Simulation summary

compound  space group  system  functional  remark  result  measured
Mg2AsI  No. 160  -  r²SCAN+D3(BJ)  -  electron effective mass 0.20 electron masses  -
SnC (tin monocarbide)  No. 187  -  DFT-LDA  -  density of states within about 0.2 eV of the Fermi level 0.453 states/eV per atom; mean Fermi velocity 8.344 10⁵ m/s; energy relative to the Imm2 structure 566.8 meV/atom  -
ordered TiCl1.5I1.5  No. 6  under uniaxial strain of +2.25% in the [010] direction  HSEsol  -  magnetic moment 0.00 μB per atom  -
InS (indium(II) sulfide)  -  ultrathin sheet, under an in-plane biaxial strain of +0.5%  r2SCAN meta-GGA  -  electron affinity 3.62 eV  -
ordered SnSSe0.5Te0.5  No. 156  strained +3.38% in shear between [11-20] and [1-100]  DFT-LDA  -  calculated band gap 0.00 eV  -
CoPd  No. 166  -  DFT (PBEsol)  not the ground state  density of states within about 0.4 eV of the Fermi level 1.607 states/eV per atom; largest spin moment on one atom 1.913 μB  CoPd (phase not stated): ordered moment 2 μB (for Co, neutron diffraction)
Ag3V2CrO6  C2/m  -  PBE+U  -  magnetic moment 0.00 μB per atom  -
Sn3SiO8  P2  -  MACE-MPA-0 (machine-learned potential)  -  shear modulus (Hill average) 94.38 GPa; Young's modulus (Hill average) 244.9 GPa; Poisson's ratio (Hill average) 0.297; longitudinal speed of sound in a polycrystal 7.162 km/s; transverse speed of sound in a polycrystal 3.847 km/s; elastic Debye temperature 573.0 K  -